Task: estimate the PET-OMat (a learned potential that was trained on PBE), at its own relaxed structure and not DFT's result for L12 Pd3Sn (Pm-3m).
Answer: energy of formation -0.52 eV/atom